{"compound": "BaCaCuO3", "space_group": "C2/m, #12", "method": "HSE06", "computed E_gap [eV]": 0.00}
{"compound": "Hf2ZrVN4", "space_group": "R3m", "system": "(11-20) surface, 4.7 Å film", "method": "HSE06", "computed E_gap [eV]": 0.00}